r²SCAN with semicore states run on a-In-Ga-O (cation ratio In:Ga = 1:2), O atom (bonded to 3 Ga at 1.89 to 1.94 Å), quenched sample no. 5, free of defects (remark: such values missed their lab check; a learned potential made the glass) finished: ¹⁷O quadrupole coupling constant (C_Q) = 3.30 MHz
r2SCAN run on amorphous phase of In-Ga-Zn-O with 1:4:1 cation stoichiometry, O atom (bonded to 2 In and 2 Ga; 3.36 Å from the defect) at an O vacancy (charge +2; the missing O was bonded to 3 In and 1 Ga; nearest metals In at 2.4 Å, In at 2.5 Å, In at 2.5 Å, Ga at 2.5 Å and Ga at 3.2 Å) (remark: such values missed their lab check; a learned potential made the glass; includes a lasting rearrangement of the glass) finished: ¹⁷O quadrupole coupling constant (C_Q) = -2.52 MHz, ηQ = 0.70
r²SCAN with semicore states run on a-In-Ga-O (cation ratio In:Ga = 2:1), O atom (bonded to 3 In at 2.06 to 2.13 Å), quenched sample no. 3, free of defects (remark: such values missed their lab check; a learned potential made the glass) finished: ¹⁷O quadrupole coupling constant (C_Q) = 4.82 MHz
r²SCAN with semicore states run on amorphous phase of In-Ga-Zn-O with 1:2:1 cation stoichiometry, O atom (bonded to 1 In and 3 Zn at 1.96 to 2.08 Å), quenched sample no. 5, free of defects (remark: such values missed their lab check; a learned potential made the glass) finished: ¹⁷O quadrupole coupling constant (C_Q) = -2.41 MHz
HSE06 on r²SCAN geometries run on a-In-Ga-O (cation ratio In:Ga = 1:5), O atom (bonded to 1 In and 2 Ga; 2.99 Å from the defect) at an O vacancy (charge 0; the missing O was bonded to 1 In and 2 Ga; nearest metals Ga at 1.3 Å, Ga at 1.8 Å, In at 2.4 Å, Ga at 3.3 Å and Ga at 3.6 Å) (remark: such values missed their lab check; a learned potential made the glass) finished: ¹⁷O quadrupole coupling constant (C_Q) = 3.70 MHz
r2SCAN run on amorphous phase of In-Ga-Zn-O with 3:1:1 cation stoichiometry, O atom (bonded to 1 In, 1 Ga and 2 Zn; 2.64 Å from the defect) at an O vacancy with one H 3.6 Å away (charge -1; as H on metal; the missing O was bonded to 3 In; the metals nearest to the vacant site are Ga at 1.7 Å, In at 1.7 Å, In at 2.3 Å, In at 3.1 Å and In at 3.1 Å) (remark: such values missed their lab check; a learned potential made the glass; it may ionize in a larger cell; metals trap two of the electrons, and in HSE06 such forms are almost never as stable as charge +1) finished: ¹⁷O quadrupole coupling constant (C_Q) = 2.66 MHz, ηQ = 0.30
LAK on r²SCAN geometries run on a-In-Zn-O (cation ratio In:Zn = 2:1), O atom (bonded to 4 In; 2.40 Å from the defect) at interstitial H (charge +1; as a hydroxyl; nearest metals Zn at 2.3 Å, In at 2.6 Å, In at 2.7 Å, In at 2.8 Å and In at 3.0 Å) (remark: such values missed their lab check; a learned potential made the glass) finished: ¹⁷O quadrupole coupling constant (C_Q) = 3.01 MHz
r²SCAN with semicore states run on a-Ga-Zn-O (cation ratio Ga:Zn = 1:1), O atom (bonded to 1 Ga and 2 Zn at 1.84 to 1.92 Å), quenched sample no. 4, free of defects (remark: such values missed their lab check; a learned potential made the glass) finished: ¹⁷O quadrupole coupling constant (C_Q) = 4.97 MHz
r2SCAN run on amorphous phase of In-Ga-Zn-O with 3:2:1 cation stoichiometry, O atom (bonded to 4 In; 3.61 Å from the defect) at interstitial H (charge -1; as a hydroxyl; nearest metals Ga at 2.5 Å, In at 2.6 Å, Zn at 2.6 Å, Zn at 3.0 Å and In at 3.1 Å) (remark: such values missed their lab check; a learned potential made the glass; it may ionize in a larger cell; metals trap two of the electrons, and in HSE06 such forms are almost never as stable as charge +1; includes a lasting rearrangement of the glass) finished: ¹⁷O quadrupole coupling constant (C_Q) = -1.36 MHz, ηQ = 0.38
HSE06 on r²SCAN geometries run on amorphous In-Ga-Zn oxide (In:Ga:Zn = 1:1:4), O atom (bonded to 1 Ga and 3 Zn; 3.00 Å from the defect) at interstitial H (charge -1; as a hydroxyl; nearest metals Zn at 2.3 Å, Zn at 2.5 Å, Zn at 2.5 Å, Zn at 2.6 Å and Zn at 2.9 Å) (remark: such values missed their lab check; a learned potential made the glass; metals trap two of the electrons, and in HSE06 such forms are almost never as stable as charge +1; includes a lasting rearrangement of the glass) finished: ¹⁷O quadrupole coupling constant (C_Q) = 2.89 MHz
LAK on r²SCAN geometries run on amorphous phase of In-Ga-Zn-O with 4:1:1 cation stoichiometry, O atom (bonded to 2 In and 1 Ga at 1.94 to 2.13 Å), quenched sample no. 5, free of defects (remark: such values missed their lab check; a learned potential made the glass) finished: ¹⁷O quadrupole coupling constant (C_Q) = 5.45 MHz
HSE06 on r²SCAN geometries run on amorphous In-Ga oxide (In:Ga = 3:1), O atom (bonded to 4 In; 3.46 Å from the defect) at an O vacancy holding one H (charge +1; as H on metal; the missing O was bonded to 3 In and 1 Ga; nearest metals Ga at 2.0 Å, In at 2.1 Å, In at 2.2 Å, In at 2.4 Å and In at 3.6 Å) (remark: such values missed their lab check; a learned potential made the glass) finished: ¹⁷O quadrupole coupling constant (C_Q) = -1.88 MHz
LAK on r²SCAN geometries run on a-In-Zn-O (cation ratio In:Zn = 1:5), O atom (bonded to 4 Zn; 2.70 Å from the defect) at an O vacancy holding one H (charge -1; as H on metal; the missing O was bonded to 2 In and 1 Zn; nearest metals In at 1.7 Å, Zn at 1.8 Å, In at 2.6 Å, Zn at 2.8 Å and In at 3.0 Å) (remark: such values missed their lab check; a learned potential made the glass; it may ionize in a larger cell; metals trap two of the electrons, and in HSE06 such forms are almost never as stable as charge +1; the sign means little, as η is near 1) finished: ¹⁷O quadrupole coupling constant (C_Q) = -1.82 MHz
LAK on r²SCAN geometries run on amorphous phase of In-Ga-Zn-O with 2:3:1 cation stoichiometry, O atom (bonded to 2 Ga and 1 Zn; 1.89 Å from the defect) at interstitial H (charge +1; as a hydroxyl; nearest metals Ga at 2.4 Å, In at 2.5 Å, Ga at 2.5 Å, Ga at 2.8 Å and Ga at 3.0 Å) (remark: such values missed their lab check; a learned potential made the glass; includes a lasting rearrangement of the glass) finished: ¹⁷O quadrupole coupling constant (C_Q) = 3.86 MHz
LAK on r²SCAN geometries run on amorphous Ga-Zn oxide (Ga:Zn = 5:1), O atom (bonded to 3 Ga; 3.52 Å from the defect) at interstitial H (charge +1; as a hydroxyl; nearest metals Ga at 2.3 Å, Ga at 2.4 Å, Ga at 2.5 Å, Ga at 2.6 Å and Ga at 3.4 Å) (remark: such values missed their lab check; a learned potential made the glass; includes a lasting rearrangement of the glass) finished: ¹⁷O quadrupole coupling constant (C_Q) = 5.48 MHz
r2SCAN run on amorphous Ga-Zn oxide (Ga:Zn = 1:2), O atom (bonded to 1 Ga and 2 Zn; 2.92 Å from the defect) at an O vacancy (charge +2; the missing O was bonded to 1 Ga and 2 Zn; nearest metals Zn at 1.7 Å, Ga at 2.6 Å, Zn at 3.1 Å, Zn at 3.2 Å and Ga at 3.3 Å) (remark: such values missed their lab check; a learned potential made the glass) finished: ¹⁷O quadrupole coupling constant (C_Q) = 3.31 MHz, ηQ = 0.83
r2SCAN run on amorphous phase of In-Ga-Zn-O with 1:1:2 cation stoichiometry, O atom (bonded to 2 Ga and 1 Zn; 2.80 Å from the defect) at an O vacancy holding two H (charge +2; as one H on metal and a hydroxyl; the missing O was bonded to 1 Ga and 2 Zn; nearest metals Ga at 1.9 Å, Zn at 2.0 Å, Zn at 2.5 Å, Ga at 3.3 Å and Zn at 3.4 Å) (remark: such values missed their lab check; a learned potential made the glass) finished: ¹⁷O quadrupole coupling constant (C_Q) = 5.22 MHz, ηQ = 0.18
LAK on r²SCAN geometries run on amorphous In-Ga-Zn oxide (In:Ga:Zn = 5:1:6), O atom (bonded to 1 In and 3 Zn; 2.54 Å from the defect) at interstitial H (charge -1; as a hydroxyl; nearest metals Zn at 2.3 Å, Zn at 2.4 Å, Zn at 2.5 Å, In at 2.5 Å and Zn at 2.8 Å) (remark: such values missed their lab check; a learned potential made the glass; it may ionize in a larger cell; metals trap two of the electrons, and in HSE06 such forms are almost never as stable as charge +1) finished: ¹⁷O quadrupole coupling constant (C_Q) = -1.68 MHz
LAK on r²SCAN geometries run on a-In-Zn-O (cation ratio In:Zn = 1:2), O atom (bonded to 2 In and 1 Zn; 3.90 Å from the defect) at an O vacancy with one H 2.6 Å away (charge -1; as H on metal; the missing O was bonded to 2 In and 1 Zn; the metals nearest to the vacant site are Zn at 1.7 Å, In at 1.7 Å, In at 1.9 Å, In at 3.2 Å and Zn at 3.7 Å) (remark: such values missed their lab check; a learned potential made the glass; metals trap two of the electrons, and in HSE06 such forms are almost never as stable as charge +1) finished: ¹⁷O quadrupole coupling constant (C_Q) = 2.84 MHz
HSE06 on r²SCAN geometries run on a-In-Zn-O (cation ratio In:Zn = 1:1), O atom (bonded to 2 In and 1 Zn; 2.74 Å from the defect) at an O vacancy holding one H (charge +1; as H on metal; the missing O was bonded to 2 In and 2 Zn; nearest metals Zn at 1.9 Å, In at 2.1 Å, Zn at 2.6 Å, In at 3.0 Å and In at 3.6 Å) (remark: such values missed their lab check; a learned potential made the glass) finished: ¹⁷O quadrupole coupling constant (C_Q) = 3.54 MHz
LAK on r²SCAN geometries run on amorphous phase of In-Ga-Zn-O with 2:1:1 cation stoichiometry, O atom (bonded to 4 In; 3.38 Å from the defect) at interstitial H (charge +1; as a hydroxyl; nearest metals Zn at 2.5 Å, In at 2.5 Å, Ga at 2.7 Å, In at 2.7 Å and In at 2.9 Å) (remark: such values missed their lab check; a learned potential made the glass; includes a lasting rearrangement of the glass) finished: ¹⁷O quadrupole coupling constant (C_Q) = -2.20 MHz
HSE06 on r²SCAN geometries run on amorphous phase of In-Ga-Zn-O with 1:3:6 cation stoichiometry, O atom (bonded to 4 Zn; 3.57 Å from the defect) at an O vacancy (charge 0; the missing O was bonded to 1 Ga and 3 Zn; nearest metals Zn at 1.7 Å, Zn at 1.7 Å, Zn at 1.9 Å, Ga at 2.1 Å and Ga at 3.3 Å) (remark: such values missed their lab check; a learned potential made the glass) finished: ¹⁷O quadrupole coupling constant (C_Q) = -1.43 MHz
r2SCAN run on Ga₂O₃ in the amorphous phase, O atom (bonded to 3 Ga; 2.60 Å from the defect) at an O vacancy (charge +2; the missing O was bonded to 3 Ga; nearest metals Ga at 1.7 Å, Ga at 2.0 Å, Ga at 2.8 Å, Ga at 3.3 Å and Ga at 3.3 Å) (remark: such values missed their lab check; a learned potential made the glass; includes a lasting rearrangement of the glass) finished: ¹⁷O quadrupole coupling constant (C_Q) = 5.54 MHz, ηQ = 0.54
r2SCAN run on amorphous phase of In-Ga-Zn-O with 10:1:1 cation stoichiometry, O atom (bonded to 3 In; 3.70 Å from the defect) at interstitial H (charge -1; as H on metal; nearest metals In at 1.9 Å, In at 2.1 Å, Ga at 2.3 Å, Ga at 2.6 Å and In at 2.8 Å) (remark: such values missed their lab check; a learned potential made the glass; usually not the lowest form at this charge) finished: ¹⁷O quadrupole coupling constant (C_Q) = -3.47 MHz, ηQ = 0.74
LAK on r²SCAN geometries run on In₂O₃ in the amorphous phase, O atom (bonded to 4 In; 2.46 Å from the defect) at an O vacancy holding two H (charge 0; as two H on metals; the missing O was bonded to 4 In; nearest metals In at 2.1 Å, In at 2.2 Å, In at 2.4 Å, In at 2.9 Å and In at 3.9 Å) (remark: such values missed their lab check; a learned potential made the glass) finished: ¹⁷O quadrupole coupling constant (C_Q) = 1.79 MHz
LAK on r²SCAN geometries run on amorphous In-Zn oxide (In:Zn = 5:1), O atom (bonded to 3 In and 1 Zn; 3.88 Å from the defect) at an O vacancy (charge +2; the missing O was bonded to 3 In; nearest metals In at 2.5 Å, In at 2.6 Å, In at 2.6 Å, In at 3.4 Å and In at 3.4 Å) (remark: such values missed their lab check; a learned potential made the glass) finished: ¹⁷O quadrupole coupling constant (C_Q) = 2.46 MHz
HSE06 on r²SCAN geometries run on InGaZnO₄ in the amorphous phase, O atom (bonded to 2 In, 1 Ga and 1 Zn; to 2 In and 2 Ga without the defect; 2.80 Å from the defect) at an O vacancy with one H 2.3 Å away (charge -1; as H on metal; the missing O was bonded to 1 In and 2 Ga; the metals nearest to the vacant site are Ga at 1.5 Å, Zn at 1.6 Å, Zn at 2.3 Å, Ga at 2.5 Å and Ga at 3.0 Å) (remark: such values missed their lab check; a learned potential made the glass; metals trap two of the electrons, and in HSE06 such forms are almost never as stable as charge +1) finished: ¹⁷O quadrupole coupling constant (C_Q) = 3.88 MHz
r2SCAN run on a-Ga-Zn-O (cation ratio Ga:Zn = 2:1), O atom (bonded to 3 Ga; 2.82 Å from the defect) at interstitial H (charge -1; as a hydroxyl; nearest metals Zn at 2.3 Å, Ga at 2.4 Å, Ga at 2.5 Å, Zn at 2.6 Å and Ga at 3.3 Å) (remark: such values missed their lab check; a learned potential made the glass; it may ionize in a larger cell; metals trap two of the electrons) finished: ¹⁷O quadrupole coupling constant (C_Q) = 6.51 MHz, ηQ = 0.09
HSE06 on r²SCAN geometries run on a-In-Ga-O (cation ratio In:Ga = 1:1), O atom (bonded to 1 In and 2 Ga; 3.26 Å from the defect) at an O vacancy (charge +2; the missing O was bonded to 3 Ga; nearest metals Ga at 2.0 Å, Ga at 2.2 Å, Ga at 2.3 Å, Ga at 3.2 Å and In at 3.5 Å) (remark: such values missed their lab check; a learned potential made the glass) finished: ¹⁷O quadrupole coupling constant (C_Q) = 5.66 MHz
LAK on r²SCAN geometries run on amorphous In-Ga-Zn oxide (In:Ga:Zn = 2:1:2), O atom (bonded to 2 In and 1 Zn at 1.98 to 2.12 Å), defect-free, quenched sample 7 (remark: such values missed their lab check; a learned potential made the glass) finished: ¹⁷O quadrupole coupling constant (C_Q) = 3.20 MHz
LAK on r²SCAN geometries run on amorphous In-Ga-Zn oxide (In:Ga:Zn = 2:1:3), O atom (bonded to 2 In and 1 Ga; 2.47 Å from the defect) at an O vacancy holding two H (charge 0; as two H on metals; the missing O was bonded to 3 In and 1 Zn; nearest metals In at 2.0 Å, Zn at 2.3 Å, In at 2.5 Å, In at 2.5 Å and Zn at 2.6 Å) (remark: such values missed their lab check; a learned potential made the glass) finished: ¹⁷O quadrupole coupling constant (C_Q) = 4.31 MHz
HSE06 on r²SCAN geometries run on amorphous In-Ga-Zn oxide (In:Ga:Zn = 1:3:2), O atom (bonded to 1 In, 1 Ga and 1 Zn; to 1 In, 2 Ga and 1 Zn without the defect; 1.39 Å from the defect) at an O vacancy (charge +2; the missing O was bonded to 1 In, 2 Ga and 1 Zn; nearest metals In at 2.0 Å, Ga at 2.3 Å, Zn at 2.4 Å, Ga at 2.4 Å and In at 2.7 Å) (remark: such values missed their lab check; a learned potential made the glass; includes a lasting rearrangement of the glass) finished: ¹⁷O quadrupole coupling constant (C_Q) = 4.85 MHz